gaseous TeEtF⁻, doublet, anion of: ethylfluorotellurium | ωB97X-D3(BJ) | q_Hirshfeld(Te) -0.28 e | q_Hirshfeld(Et) -0.23 e | q_Hirshfeld(F) -0.49 e | Hirshfeld spin population ρ_spin(Te) 0.76 | Hirshfeld-integrated spin density on the ethyl moiety 0.05 | Hirshfeld spin population ρ_spin(F) 0.18
gaseous TeO2(OH)2, name: dihydroxodioxotellurium | ωB97X-D3(BJ) | q_Hirshfeld(Te) 0.91 e | Hirshfeld charge per terminal O on the central Te atom -0.39 e | partial charge per OH ligand by Hirshfeld partitioning -0.07 e
gaseous TeI2, name: tellurium diiodide | ωB97X-D3(BJ) | q_Hirshfeld(Te) 0.11 e | charge on each iodine atom by Hirshfeld partitioning -0.06 e
gaseous Te(NMe2)2, name: bis(dimethylamido)tellurium | ωB97X-D3(BJ) | q_Hirshfeld(Te) 0.23 e | Hirshfeld partial charge on each N(CH3)2 ligand -0.12 e
gaseous TeHF⁻, doublet, anion of: fluorohydridotellurium | ωB97X-D3(BJ) | q_Hirshfeld(Te) -0.43 e | q_Hirshfeld(H) -0.05 e | q_Hirshfeld(F) -0.52 e | Hirshfeld spin population ρ_spin(Te) 0.77 | Hirshfeld spin population ρ_spin(H) 0.02 | Hirshfeld spin population ρ_spin(F) 0.21
gaseous Te(SiMe3), name: (trimethylsilyl)tellurium | ωB97X-D3(BJ) | q_Hirshfeld(Te) -0.09 e | Hirshfeld charge on the trimethylsilyl ligand 0.09 e | Hirshfeld spin population ρ_spin(Te) 0.93 | Hirshfeld spin population on the trimethylsilyl ligand 0.07
gaseous TeCl(NH2), name: amidochlorotellurium | ωB97X-D3(BJ) | q_Hirshfeld(Te) 0.24 e | q_Hirshfeld(Cl) -0.20 e | Hirshfeld charge of the amido ligand -0.04 e
gaseous Te(vinyl)2, name: divinyltellurium | ωB97X-D3(BJ) | q_Hirshfeld(Te) 0.14 e | least positive Hirshfeld charge on one vinyl ligand -0.09 e | most positive Hirshfeld charge on one vinyl ligand -0.06 e
gaseous Te(OH)(OiPr)⁺, doublet, cation of: hydroxo(isopropoxo)tellurium | ωB97X-D3(BJ) | q_Hirshfeld(Te) 0.85 e | Hirshfeld charge of the hydroxo ligand 0.00 e | Hirshfeld charge on the isopropoxide ligand 0.15 e | Hirshfeld spin population ρ_spin(Te) 0.72 | Hirshfeld spin density on the hydroxide ligand 0.11 | OiPr spin population (Hirshfeld) 0.17
gaseous TeO, name: tellurium monoxide | ωB97X-D3(BJ) | q_Hirshfeld(Te) 0.32 e | q_Hirshfeld(O) -0.32 e | Hirshfeld spin population ρ_spin(Te) 1.35 | Hirshfeld spin population ρ_spin(O) 0.65
gaseous Te(iPr)⁻, singlet, anion of: isopropyltellurium | ωB97X-D3(BJ) | q_Hirshfeld(Te) -0.66 e | sum of Hirshfeld atomic charges over the isopropyl group -0.34 e
gaseous TeF6⁺, doublet, cation of: tellurium hexafluoride | ωB97X-D3(BJ) | q_Hirshfeld(Te) 1.10 e | lowest net atomic charge on F from Hirshfeld population analysis -0.07 e | most positive F net atomic charge by Hirshfeld partitioning 0.21 e | Hirshfeld spin population ρ_spin(Te) 0.01 | least positive Hirshfeld spin population of any fluorine atom 0.00 | most positive spin population of an individual fluorine atom from Hirshfeld analysis 0.99